First-principles data

Hf0.5Sm0.5N (space group Fm-3m), random alloy by r2SCAN -> enthalpy of mixing 15.5 meV/atom, ΔH_mix/[x(1 − x)] 0.124 eV per shared site, net spin moment m_s (4f moments not included) 0.00 Bohr magnetons per atom, ρ 10.89 g/cm³, unit-cell volume increase over the Vegard value -1.0 %
Sm2CoScO6 (space group P21/c) by r²SCAN+U -> formation energy per atom -3.23 eV/atom
Li2CeP2 (space group P-3m1), (10-12) surface, ending in P over Li, from the bulk band edges by r2SCAN -> electron affinity (EA) 3.69 eV
SrSi7P10 (space group P1, triclinic), P-on-Si antisite defect, 1a position with (x, y, z) = (0.67, 0.38, 0.17) by r²SCAN with HSE06 band edges (remark: further charges may be stable) -> (+/−) thermodynamic transition level above the valence band edge 1.15 eV, (+/−) thermodynamic transition level below the conduction band edge 0.21 eV